Simulation summary

MoReOs₆ in No. 187, (0001) face by r²SCAN => surface energy per unit area 3.05 J/m^2
Ga₂V₅S₈ in No. 1, (043) face by r²SCAN (remark: perhaps lowered by a distortion) => surface energy per unit area 0.85 J/m^2
Co₂(CN₂)N in No. 115, (201) face by r²SCAN => surface energy per unit area 0.93 J/m^2
Nd₆Fe₂Ga in No. 71, (100) face by r²SCAN => surface energy per unit area 0.90 J/m^2
CsMn₄AsTe₃ in No. 38, (015) face by r²SCAN+rVV10 => surface energy per unit area 0.42 J/m^2
LiHfMnH₆ in No. 216, (331) face, no spin by r²SCAN (remark: may be polar) => surface energy per unit area 1.47 J/m^2
LiZnIn₃Bi₄ in No. 160, (101̄0) face by r²SCAN+rVV10 => surface energy per unit area 0.50 J/m^2
Ni₄PtCu in No. 38, (001) face by r²SCAN => surface energy per unit area 2.17 J/m^2
RbK₂Na₆Sb₃ in No. 164, (101̄3) face by r²SCAN => surface energy per unit area 0.37 J/m^2
MoMnC in P4/mmm, (001) surface by r²SCAN => surface energy per unit area 1.73 J/m^2
VNiSi in No. 62, (001) face by r²SCAN => surface energy per unit area 2.55 J/m^2
Sr₂Ta₄H₁₃ in No. 216, (111) face by r²SCAN => surface energy per unit area 0.97 J/m^2
BaCu₂S₂ in No. 141, (101) face by r²SCAN => surface energy per unit area 0.45 J/m^2
SnSiSe₃ in No. 9, (130) face by r²SCAN+rVV10 => surface energy per unit area 0.21 J/m^2
V3Tc3MnRu in R3m, (01-15) surface by r²SCAN+rVV10 => surface energy per unit area 3.46 J/m^2
Rb₃AsTeSeS₂ in No. 14, (100) face by r²SCAN => surface energy per unit area 0.18 J/m^2
Na₂MgSc₂Te₅ in No. 12, (512̄) face by r²SCAN+rVV10 => surface energy per unit area 0.39 J/m^2
Cu₅Ga₃ in No. 25, (201) face by GGA-PBEsol => surface energy per unit area 1.13 J/m^2
gamma-sodium ferrite, (101) face by r²SCAN (remark: may be polar) => surface energy per unit area 1.04 J/m^2
Fr2SrCdAt6 in P21/c, (010) surface by r²SCAN+rVV10 => surface energy per unit area 0.22 J/m^2
Cs₃(TeO₃)Cl in No. 156, (101̄1) face by r²SCAN => surface energy per unit area 0.08 J/m^2
Na₄SiTe₄ in No. 215, (110) face by r²SCAN => surface energy per unit area 0.13 J/m^2
AgInI₂ in No. 140, (110) face by r²SCAN => surface energy per unit area 0.11 J/m^2
Fe6UO12 in R-3, (0001) surface by r²SCAN => surface energy per unit area 0.61 J/m^2
TlInO₂(OH)₂ in No. 6, (101̄) face by r²SCAN+rVV10 (remark: may be polar) => surface energy per unit area 1.07 J/m^2
LuScVFe₃ in No. 186, (101̄0) face by r²SCAN => surface energy per unit area 1.91 J/m^2
TiVN₂ in No. 166, (101̄7) face by r²SCAN => surface energy per unit area 2.20 J/m^2
Hf₁₀MnSb₅ in No. 97, (100) face by r²SCAN => surface energy per unit area 1.47 J/m^2
LaMnThOsO₇ in No. 44, (010) face by r²SCAN+U (remark: perhaps lowered by a distortion) => surface energy per unit area 1.14 J/m^2
NiIr₇ in No. 225, (111) face by r²SCAN => surface energy per unit area 2.45 J/m^2
Y₆Fe₃Ni in No. 8, (001) face by r²SCAN => surface energy per unit area 0.75 J/m^2
SiNBr in Pca21, (010) surface by r²SCAN+rVV10 => surface energy per unit area 0.13 J/m^2